First-principles data

According to HSE03, tetragonal ordered Mg₂Si₀.₅Ge₀.₅(101) (P4/mmm, no. 123) (7.2 Å film) has a calculated minimum direct band gap of 0.998 eV. At the DFT-LDA level, the (100) surface plane of tetragonal CaMnZn₂ intermetallic (P4/nmm, no. 129) (8.1 Å film) shows a workfunction of 1.88 eV. According to PET-MAD-S 1.6 (machine-learned potential), trigonal Au₃AgIn intermetallic (P3m1, no. 156) has a formation enthalpy of -0.06 eV atom⁻¹. At the DFT (PBEsol) level, the (001) surface plane of monoclinic ScAlO₃ (scandium aluminum oxide) (C2/m, no. 12) (19.2 Å film) shows a CBM depth below vacuum of 2.29 eV. According to PBE+D4, trigonal NaAg₂Cu₃Cl₆ (sodium silver copper chloride) (P31m, no. 157) (remark: doubtful: it includes the strain energy of another functional's geometry) has a formation enthalpy of -0.63 eV atom⁻¹. At the DFT (PBEsol) level, rhombohedral TiHfCN(112̄0) (R3m, no. 160) (7.8 Å film) shows a surface formation energy of 3.35 J m-2. At the DFT (PBE) level, monoclinic ordered Sn₀.₅Si₀.₅HfO₄ (P2, no. 3) shows a static εr of 21.4. According to rVV10, the neutral point defect Te_Se (site 1 of 4) in trigonal TaW₃Se₄Te₄ (P3m1, no. 156) (36-atom cell, from the pure elements) has an energy of formation of 0.58 eV.